Computed values

Sn3SbO4F3 in R3; GGA-PBEsol; orientationally averaged effective hole mass (harmonic average) 1.989 mₑ; GH 6.74 GPa; polycrystalline Young's modulus (Hill) 17.81 GPa; c11 21.48 GPa; c12 5.89 GPa
Pb4CdSTe4 in R-3m, +2% strain applied along the [1-100] axis; GGA-PBEsol; calculated Eg^dir 0.534 eV
Hf2ZrS2Te3Se in Cm; r2SCAN+D3(BJ); mean interatomic distance between selenium and its 3 nearest neighbouring atoms 2.686 Å; mean interatomic distance between tellurium and its 3 nearest neighbouring atoms 2.894 Å
calcium hexafluoroplumbate in R-3; TPSS; electron effective mass 0.65 mₑ
AuAlS2 in R-3m; DFT-LDA; orientationally averaged effective hole mass (harmonic average) 0.596 mₑ; GH 31.60 GPa; polycrystalline Young's modulus (Hill) 85.10 GPa; c11 120.3 GPa; c12 42.79 GPa
GeSi3 in Cmcm, (001) plane strained biaxially by -0.75%; Tersoff (force field); atomic volume 20.4 Å³ per atom
zinc silicon nitride in R3m, (10-10) plane strained biaxially by -1%; DFT-LDA; calculated energy band gap 0.93 eV
MnWPt10 in C2/m; AM05 (remark: not the ground state; doubtful); DOS near EF (about ±0.4 eV) 0.950 states/eV per atom
MgPO3 in R-3; SevenNet-0 (machine-learned potential); formation energy per atom -1.72 eV per atom
BeHg4Se5 in I-4, (001) plane strained biaxially by -1%; r²SCAN (remark: doubtful: the gap is so narrow that the bands may be crossed or inverted); calculated Eg^dir 0.106 eV
Sc4CuPd3 in P4/mmm; HSE; calculated energy band gap 0.00 eV
Y2H2SeS3 in Pm, -1.5% strain applied along the [010] axis; HSE06+D3(BJ); calculated Eg^dir 2.986 eV; strain energy Es 1.205 meV/atom; uniaxial stress (+ tensile, − compressive) -1.239 GPa
tin dioxide in C2/m; AM05; lowest zone-centre optic mode frequency (negative when imaginary) 84.83 1/cm
Ga4AlP5 in I-4m2; GGA-PBEsol; lowest zone-centre optic mode frequency (negative when imaginary) 76.09 1/cm; ε∞ (isotropic average) 10.13; directionally averaged lattice thermal conductivity κL at 300 K 46.85 W/(m·K); κph(300 K) perpendicular to the c axis 53.86 W/(m·K); mean phonon thermal conductivity κph at 300 K, excluding phonon-isotope scattering 48.67 W/(m·K); polarization-averaged long-wavelength refractive index 3.183
TaWS3Se in P3m1; HISS+SOC; calculated energy band gap 0.00 eV
InGa5P6 in P3m1; r2SCANh; calculated energy band gap 1.79 eV